Computed values

freestanding (001)-oriented HfO2 thin film 6 cation layers thick, cut from the ferroelectric orthorhombic Pca2_1 phase, 3 adsorbed H2O per face in a 26 Å² cell, negative face given 1 H⁺ taken from the positive face, polar direction c
functional: r²SCAN+rVV10
remark: not checked against measurements; some molecules are loosely bound and turn easily; sensitive to the arrangement of H
electron potential energy in vacuum outside the positive polar surface minus that outside the negative one: 1.11 eV

a free-standing (011) film of 8 cation layers cut from polar orthorhombic (Pca21) ZrO2, polar axis c, with 1 × (O replaced by NH) on each face per 38 Å² cell, faces named by its polarization as cut
functional: HSE06 on r²SCAN+rVV10 geometries
remark: not checked against measurements; the film left that phase as it relaxed, and what it became depends on the search; sensitive to the arrangement of H
electron potential energy in vacuum outside the positive polar surface minus that outside the negative one: 0.00 eV

freestanding (101)-oriented Hf0.5Zr0.5O2 thin film 8 cation layers thick, cut from the ferroelectric orthorhombic Pca2_1 phase, polarization along c, alternating Hf and Zr planes, 3 O replaced by NH per 37 Å² cell on each surface
functional: HSE06 on r²SCAN+rVV10 geometries
remark: not checked against measurements; it may have no barrier to the lower form; sensitive to the arrangement of H; only metastable
electron potential energy in vacuum outside the positive polar surface minus that outside the negative one: -1.99 eV
ionisation potential shift relative to the clean slab (measured from the bulk valence band maximum, averaged over the two faces): -0.65 eV